## NaGdTiO4 [#57]
PBE+U results
net magnetization: 1.00 Bohr magnetons per atom

## PtCrO2 [C2/m], +3% uniaxial strain along [001]
DFT-PBE results
net magnetization: 0.00 Bohr magnetons per atom

## BaMn2Nb2O9 [Cmc21]
DFT (r2SCAN) results
net magnetization: 0.57 Bohr magnetons per atom

## gadolinium copper oxide [#139]
SCAN results
net magnetization: 2.02 Bohr magnetons per atom

## MnWAl2 [#123]
DFT-PBEsol results
net magnetization: 0.60 Bohr magnetons per atom

## Ti3Cr2N5 [C2/m], -0.8% biaxial strain in the (010) plane
DFT-PBE results
net magnetization: 0.40 Bohr magnetons per atom

## Pb5ZrV4O15 [#25]
DFT (r2SCAN) results
net magnetization: 0.00 Bohr magnetons per atom

## Mn2GaB2 [Cmmm]
DFT-PBE results
net magnetization: 0.13 Bohr magnetons per atom

## Ti2Nb3VN6 [Cm]
DFT (r2SCAN) results
net magnetization: 0.10 Bohr magnetons per atom

## FeNbO4 [Cmmm]
PW91 results
remark: not the ground state
net magnetization: 0.81 Bohr magnetons per atom

## CrMn5GaGe [#38], +1.8% shear strain between [001] and [010]
DFT-PBE results
remark: doubtful
net magnetization: 0.82 Bohr magnetons per atom

## Sb2RuAlO6 [#12], at 12 GPa
revTPSS results
net magnetization: 0.08 Bohr magnetons per atom

## Ca4Cr6MoO16 [#42]
DFT (r2SCAN) results
net magnetization: 0.00 Bohr magnetons per atom

## FePtCo6 [#123]
BLYP results
net magnetization: 1.60 Bohr magnetons per atom

## Nb3Mn2Si [#227]
DFT-PBE results
net magnetization: 0.11 Bohr magnetons per atom

## SrCaVO4 [#107]
DFT (r2SCAN) results
net magnetization: 0.14 Bohr magnetons per atom

## ferrous iodide, free-standing 2D crystal
DFT (LDA) results
net magnetization: 1.33 Bohr magnetons per atom

## Fe4PtNi3 [#12]
DFT-PBEsol results
net magnetization: 1.59 Bohr magnetons per atom

## B1 chromium mononitride
DFT-PBE results
remark: not the ground state
net magnetization: 1.22 Bohr magnetons per atom

## CoNiIn2 [#123], -2.4% biaxial strain in the (001) plane
DFT (LDA) results
net magnetization: 0.08 Bohr magnetons per atom

## sodium chromium oxide [#12]
LDA (VWN)+U results
net magnetization: 0.00 Bohr magnetons per atom

## Mn2FePd3 [#65]
DFT (LDA) results
remark: doubtful
net magnetization: 1.28 Bohr magnetons per atom

## FeNiB2 [#38], +0.5% biaxial strain in the (001) plane
DFT-PBEsol results
net magnetization: 0.23 Bohr magnetons per atom

## MoTiCr2N4 [#10], on the lattice of HfTiCr2N4
LDA (VWN) results
net magnetization: 0.48 Bohr magnetons per atom

## nickel, +1.5% biaxial strain in the (001) plane
DFT (r2SCAN) results
net magnetization: 0.72 Bohr magnetons per atom
measured: unstrained Ni (fcc, Fm-3m): saturation moment per atom 0.604 μB (0 K)

## EuNi3Al6 [#59]
PBE+U results
net magnetization: 0.70 Bohr magnetons per atom

## SrV2CrO7 [#59]
DFT (r2SCAN) results
net magnetization: 0.36 Bohr magnetons per atom

## FePt3 [#123], -0.8% uniaxial strain along [001]
DFT-PBEsol results
net magnetization: 0.00 Bohr magnetons per atom
measured: unstrained FePt3 (disordered, Fm-3m): saturation moment per atom 1 μB (disordered by plastic deformation, 24.9 at.% Fe)

## Mn2CoNiP2 [#31]
DFT (LDA) results
net magnetization: 0.80 Bohr magnetons per atom

## spinel V3O4, -1.2% biaxial strain in the (001) plane
MS2 results
net magnetization: 1.00 Bohr magnetons per atom

## Mn2PCl [#187]
hybrid DFT (HSE06) results
net magnetization: 0.00 Bohr magnetons per atom

## RbSrVO4 [#19]
PBE+U results
net magnetization: 0.00 Bohr magnetons per atom